DFT results

Within DFT-r2SCAN, LaYPd2Ga2 [P-3m1] is found to have a bulk modulus of 83 GPa.